Computed values

beta-Si3N4 in P63/m, Ge on Si's site next to Si on N's site, charge +2, spin 1/2, on the N site with 3 Si at a mean 1.74 Å, about Cs symmetry, nucleus: N with 3 Si at 1.72 to 1.74 Å, 3.99 Å from the atom with the most spin, mean of 2 alike / HSE06 / smallest-magnitude principal value of the ¹⁴N hyperfine tensor: 1.06 MHz / principal component of A(¹⁴N) with the second-largest magnitude: 1.16 MHz / ¹⁴N HFC tensor principal value of greatest magnitude: 2.90 MHz / core-polarization correction to the ¹⁴N Fermi-contact hyperfine coupling: -0.49 MHz
α-cristobalite SiO2(101) with 4.9 single silanols per nm², band of the Si-O stretch of OH bonded to Si (mixed with the motion of the slab's own bonds; bend of OH bonded to Si; the higher in wavenumber of 2 such; 7 modes per cell) at the reacting site before the step Zr-O-H* + HfCl4 → Zr-O-HfCl3* + HCl (earlier: ZrCl4 binds at O-H and loses Cl as HCl, then H2O replaces the grafted group's Cl with OH, releasing HCl (three times)), 1.6 nm² cell / GGA-PBEsol (remark: not checked against measurements) / integrated IR absorption intensity per cell, polarised along the surface normal: 480 km/mol
Ga7AlAs8 in F-43m, Rh on Ga's site, an ordered alloy, on the 4a site with 4 As neighbours at a mean 2.46 Å / HSE06 (remark: spin-orbit coupling matters here, and is left out; less sure for a partly filled d or f shell) / E(+1/0) - E_VBM: 0.54 eV / E_CBM - E(+1/0): 0.95 eV / E(0/-1) - E_VBM: 0.81 eV / E_CBM - E(0/-1): 0.67 eV
wurtzite BeO in P63mc, diffusion of oxygen-site chlorine via oxygen vacancies, path: the lowest for long-range travel within one plane, charge +3 / r²SCAN (remark: the pair may not be bound; a rival form or path lies close; not checked against measurements) / migration energy E_m at ΔV/V_0 = -1.5% (hydrostatic): 2.514 eV / migration energy E_m at ΔV/V_0 = +1.5% (hydrostatic): 2.403 eV / migration barrier E_m (ε_biaxial = -2%, (001) plane): 2.593 eV / migration barrier E_m (ε_biaxial = +2%, (001) plane): 2.286 eV / migration energy at -1% strain under uniaxial stress along [100], most favorable orientation: 2.439 eV / migration energy at +1% strain under uniaxial stress along [100], most favorable orientation: 2.406 eV
Ga:CdSe in the wurtzite (P6₃mc) structure at [Ga] = 4.9×10²⁰ cm⁻³, i.e. 2.78% of the Cd sites, periodic array of neutral dopants, at the undoped r2SCAN+rVV10 lattice, no spin-orbit coupling / HSE06 on r²SCAN geometries (remark: this method missed its lab check) / Fermi level relative to the valence band maximum: 2.525 eV / blue shift of the absorption edge: 1.121 eV / optical m* for n-type carriers: 0.322 mₑ / bare plasma energy: 1.45 eV
gas-phase metathesis of RuCl2(CO)3 with SiH3N(CH3)2 to form Ru(N(CH3)2)Cl(CO)3 and SiH3Cl / ωB97X-D3(BJ) / Si-Cl bond length in the second product (bond formed by the reaction): 2.05 Å / Mayer's bond order for the new silicon-chlorine bond in the second-listed product: 1.13 / Hirshfeld charge of the silicon atom in the second product: 0.34 e
bare (100) face of Ge with tilted dimers in p(2×2) periodicity, one impact of a neutral 15 eV Ar atom, incident along the normal, aimed at a point 0.1 Å from the highest Ge atom, on a line that passes 0.10 Å from Ge at the top and 1.87 Å from Ge 1.6 Å below the top, slab at 0 K, depths below the host's highest atom, negative above it / r²SCAN molecular dynamics (remark: one trajectory, not a mean) / instantaneous slab kinetic energy (t = 1.3 fs): 0.00 eV / instantaneous slab kinetic energy (t = 8.9 fs): 0.00 eV / instantaneous slab kinetic energy (t = 16.7 fs): 0.01 eV / instantaneous slab kinetic energy (t = 24.8 fs): 0.17 eV / instantaneous slab kinetic energy (t = 33 fs): 3.06 eV / instantaneous slab kinetic energy (t = 46.9 fs): 11.77 eV
a regular As-As bond near the interface of Al2O3 on As-terminated GaAs(001), 1.0 Å into the GaAs from interface 1, the upper As-terminated (001) face of GaAs against Al2O3, total charge 0, reaction: As-As + NH3 → As-NH2 + H-As / HISS (remark: one path at one site in one model; the products have a lower arrangement; not checked against measurements) / E_FS − E(site⁰) − E(NH3, gas): 1.52 eV
the reaction CH3CH2OH* → CH3CHOH* + H* on Mo(110) precovered with 8.9 Cl per nm², 1.12 nm² cell / optB88-vdW//rev-vdW-DF2 (remark: not checked against measurements; the layer rearranges into a higher form than its reference, and a lower one may exist; an adsorbed state may be short-lived) / reaction energy at infinite separation of the adsorbed species: 1.41 eV
monoclinic HfO2 in P21/c, scandium-for-hafnium substitution next to a niobium-for-hafnium substitution (ScHf–NbHf), charge -1, spin 1/2, about C1 symmetry / DD-PBE0 on HSE06 geometries / spin population summed over all Hf atoms: 0.03 electrons / spin population summed over all Nb atoms: 0.77 electrons / spin population summed over all O atoms: 0.19 electrons / spin population summed over all Sc atoms: 0.00 electrons
the reaction CH3C(CH)OH* → CH3C(CH)O* + H* on Al/Ru-terminated RuAl(110) / rev-vdW-DF2 (remark: not checked against measurements) / reaction energy at infinite separation of the adsorbed species: -0.87 eV
amorphous In-Zn oxide (In:Zn = 5:1), O atom (bonded to 2 In and 1 Zn; to 2 In and 2 Zn without the defect; 3.56 Å from the defect) at interstitial H (charge +1; as a hydroxyl; nearest metals In at 2.6 Å, In at 2.6 Å, In at 2.6 Å, In at 2.8 Å and In at 3.4 Å) / LAK on r²SCAN geometries (remark: such values missed their lab check; a learned potential made the glass; the sign means little, as η is near 1) / C_Q(¹⁷O): -1.01 MHz